Computed values

With transition-state theory on optB88-vdW//r2SCAN+rVV10 (no better than guessing on published processes), we obtain for the initial uptake of MoCl5 after the inhibitor aniline (100 Pa; a layer with a one-molecule gap in each cell wherever it stays) on clean (001) surface of C54-phase TiSi2 compared with an amorphous SiO2 surface bearing 4.1 OH/nm² (precursor pressure of 10 Pa) (remark: r2SCAN+rVV10 missed its lab check on sticking probabilities; first steps on ideal surfaces, not a film's selectivity; one patch of a glass that a learned potential made; the slab has a lower form; this approach missed its lab check on selectivity; uptake on SiO2 may be too low; uptake on TiSi2(001) is rough) a log₁₀(r(TiSi2(001))/r(SiO2)), T = 250 °C of 0.0.